First-principles data

[HISS] RbAu2PSe4 [I222], (010) surface, 8.0 Å film: ionization energy = 6.30 eV
[DFT (PBEsol)] Ga4N3P, slab model of the (11-20) surface, thickness: approx. 8 Å, indexing: ordered cell, substitution: Sb for outermost P: ionization energy = 4.73 eV
[r2SCAN+D3(BJ)-ATM] AlGaNP (110) surface [Pmc2_1], 12.1 Å slab: ionization energy = 5.44 eV
[HSE06+D3] VCl3 [P-31m], 2D form, 1 layer thick: ionization energy = 7.84 eV
[HISS] YMoN3 [P21/m], (010) surface, 5.4 Å film: ionization energy = 5.08 eV
[vdW-DF3-opt2] AlSc5N6 (010) surface [Cmmm], 19.8 Å slab: ionization energy = 3.66 eV
[hybrid DFT (HSE06)] AgKSe (100) surface [P4/nmm], 4.4 Å slab: ionization energy = 3.01 eV
[DFT (PBEsol)] Nb2Mg2O7 (010) surface [C2/m], 8.7 Å slab: ionization energy = 7.11 eV